Calculated properties

ωB97M-V//r²SCAN+rVV10 predicts that the reaction Zn* + 2 Hhfac(g) → Zn vacancy holding 2 H + Zn(hfac)2(g) at a top Zn atom (originally bonded to 3 O) on bare wurtzite ZnO(10-10) (1.34 nm² cell) (remark: r2SCAN+rVV10 missed its lab check on which materials etch; a structure isn't fully relaxed) has an overall reaction energy per atom removed of -1.20 eV.
transition-state theory on rev-vdW-DF2//r²SCAN+rVV10 gives the reaction Mo(PhEt)2 → Mo(PhEt)* + PhEt* (Mo(PhEt)2 = bis(ethylbenzene)molybdenum) at a full inhibitor layer of trimethoxy(propyl)silane (bound by Si(nPr)(OMe)3 → SiC5H13O2* + CH3O*; 1.7 per nm²), less one molecule per cell, on bare TiN(100) surface (10 Pa gas pressure, 1.78 nm² cell) (remark: not checked against measurements; a spectator ligand has slipped on or left its metal; an unconfirmed saddle; its electronic state is in doubt; with estimated vibrations) a log10 of the rate constant of the reaction from the adsorbed state in s⁻¹ (250 °C) of -6.7.